First-principles data

Compound & Space group & Case & Theory & Remark & Result \\
\hline
Pb2SnZnTe4 & P4/mmm & at 8 GPa & PET-OMat-S (machine-learned potential) & - & cell volume per atom 28.0 Å3/atom \\
TiFe6Ge4Si2 & P6/mmm & +3% strain applied along the [1-100] axis & HSEsol & - & spin polarization around the Fermi energy 3.64 % \\
Ge6Si3C & I-4m2 & - & SCAN & doubtful: it includes the strain energy of another functional's geometry & E_form 0.27 eV/atom \\
UNi4In & F-43m & +0.5% strain applied along the [110] axis & SevenNet-0 (machine-learned potential) & - & cell volume per atom 14.3 Å3/atom \\
ScBiS3 & R3c & -1% biaxial strain in the (0001) plane & PET-OMAD-S (machine-learned potential) & - & strain energy per atom 1.421 meV atom⁻¹; avg. in-plane stress (+ = tension) -0.970 GPa \\
Pb2CdTe3 & I4/mmm & with the lattice vectors of Hg2CdTe3 & LDA & - & average DOS within approximately ±0.2 eV of the Fermi level 0.218 states/eV per atom \\
NiSnSe3 & C2/m & - & r2SCAN+rVV10 & - & cell volume per atom 25.2 Å3/atom \\
NbPdSi & Pnma & +1.2% biaxial strain in the (010) plane & PBEsol & - & cell volume per atom 15.0 Å3/atom \\
Sc2Fe2Al & Immm & - & PBEsol+SOC & - & net magnetization 0.36 Bohr magnetons per atom \\
BaRh3Cu2 & P6/mmm & - & PBEsol & - & average DOS within approximately ±0.2 eV of the Fermi level 1.246 states/eV per atom; GH 55.13 GPa; E_VRH 146.0 GPa; elastic stiffness constant C11 197.2 GPa; elastic stiffness constant C12 107.8 GPa; elastic stiffness constant C13 102.0 GPa \\
CdMgS2 & I-42d & on the lattice of PbMgS2 & PBEsol & - & calculated band gap 1.44 eV \\
CoPd4In5 & P4/mmm & - & PBEsol & - & calculated band gap 0.00 eV \\